First-principles data

Within GGA-PBEsol, In4GaAl3Sb8 (I-4m2, No. 119) is found to have an enthalpy of formation of -0.09 eV/atom.
Within r2SCAN meta-GGA, ScInN2 (Pmn21) is found to have an enthalpy of formation of -0.97 eV/atom.
Al6CuNi5 (Immm) was studied in GGA-PBEsol, where its enthalpy of formation equals -0.47 eV/atom.
Pb2ClF5 (I4mm, No. 107) was studied in HSE06 hybrid DFT, where its enthalpy of formation equals -1.94 eV/atom.
HgZn4Te5 (I-4m2) was studied in SevenNet-0 (machine-learned potential), where its enthalpy of formation equals -0.43 eV/atom.
YVIr2Al (I-4m2, No. 119) was studied in r2SCAN meta-GGA, where its enthalpy of formation equals -0.83 eV/atom.
Within DFT-LDA, Cs3KAu2Bi2 (Pm, No. 6) (remark: doubtful: it relaxed to a cell whose proportions differ from the given one's by over 8%) is found to have an enthalpy of formation of -0.48 eV/atom.
Mg3HgS3Te (Pmm2, No. 25) was studied in PBEsol+D3(BJ) (remark: doubtful: it includes the strain energy of another functional's geometry), where its enthalpy of formation equals -1.02 eV/atom.
Ga6P3As2Sb (Pmm2) was studied in r2SCAN meta-GGA, where its enthalpy of formation equals -0.42 eV/atom.
Ir2In3 (P-3m1, No. 164) was studied in MACE-MPA-0 (machine-learned potential), where its enthalpy of formation equals -0.15 eV/atom.
AcGaF6 (R-3m, No. 166) was studied in GGA-PBEsol, where its enthalpy of formation equals -3.42 eV/atom.
Within HSE06 hybrid DFT, CrMo2Fe6Si3 (Immm, No. 71) is found to have an enthalpy of formation of 0.30 eV/atom.
Experimentally, In2Te5 (phase not stated) has a formation enthalpy of -175.3 kJ/mol (298.15 K). Within RPA@r2SCAN, In2Te5 (diindium pentatelluride) (I4/m, No. 87) is found to have an enthalpy of formation of -0.28 eV/atom.
NaBeAs (P-6m2) was studied in GGA-PBEsol, where its enthalpy of formation equals -0.36 eV/atom.
ScTi7 (P-6m2) was studied in PET-OMAD-S (machine-learned potential), where its enthalpy of formation equals 0.04 eV/atom.
Within HSE06 hybrid DFT, LaPtAlSi2 (I4mm, No. 107) is found to have an enthalpy of formation of -0.93 eV/atom.